wurtzite GaN (space group P63mc), vacancy of Ga next to a vacancy of N, charge +1, spin 1/2, about C1 symmetry, nucleus: Ga with 4 N at 1.93 to 1.96 Å, 1.93 Å from the atom with the most spin; HSE (remark: the isotropic part lacks core polarization); ⁶⁹Ga A-tensor eigenvalue of least magnitude: -97.1 MHz; ⁶⁹Ga A-tensor eigenvalue of intermediate magnitude: -99.4 MHz; ⁶⁹Ga A-tensor eigenvalue of largest magnitude: -100 MHz